formula & symmetry & method & cell volume per atom [Å3/atom] \\
\hline
rubidium bismuth mercury chloride (RbBiHgCl6) & P-31c, #163 & r²SCAN+rVV10 & 32.5 \\